Simulation summary

## interstitial F in a stack of monoclinic HfO2(010) between TiN(001) electrodes with 3.7 extra O per nm², located in the electrode at a distance of 2.3 Å from interface #1, areal concentration 9.4×10¹³ cm⁻²
LAK results
remark: one site in one model; the defect moves or rebonds away from this site; not checked against measurements
E^f at EF of the metal electrode, vs. F2 molecules: 1.64 eV

## N on O's site in a stack of amorphous Al2O3 between Ru(0001) electrodes, interface #1, 5.6 Å from the electrode's outermost atomic layer, in amorphous Al2O3, CN = 3 (Al), 10.5×10¹³/cm²
LAK results
remark: one site in one model; includes a wider rearrangement of the stack; far spins add noise; not checked against measurements
ΔEf at the gate-electrode Fermi level, N2 and O2 molecules as references: 4.89 eV

## Cl on O's site in a stack of amorphous Ta2O5 between TiN(001) electrodes with 5.2 more O per nm², 2.2 Å from the electrode's outer plane at interface 1, at a site bonded to 1 Ta + 1 Ti, 8.6×10¹³ per cm²
HSE06 results
remark: one site in one model; not checked against measurements
ΔEf at the gate-electrode Fermi level, Cl2 and O2 molecules as references: 2.94 eV

## La_Hf in the Mo(110)/m-HfO2(010)/Mo(110) stack, in the m-HfO2 dielectric, 8.0 Å from the terminating plane of the electrode at interface 1, first shell of 7 O, density per area 9.4×10¹³ cm⁻²
LAK results
remark: one site in one model; not checked against measurements
energy to form the defect with electrons exchanged at the electrode Fermi level and atoms with dhcp lanthanum and hcp hafnium: 1.32 eV